DFT results

CuInTi in Cmcm, No. 63 by DFT-r2SCAN -> ρλ along the worst axis 39.0 ×10⁻¹⁶ Ω m²
CSbTa$_{3}$ in Cmcm, No. 63 by DFT-r2SCAN -> ρλ along the worst axis 25.0 ×10⁻¹⁶ Ω m²